Calculations on Cs2PdTeO6 [#164] with GGA-PBEsol (remark: doubtful) yield a hole mass (harmonic mean over directions) of 5.198 m_e.
With LDA, we obtain for Ga2STe2 [#44] (+0.75% biaxial strain in the (100) plane) a hole mass (harmonic mean over directions) of 0.386 m_e.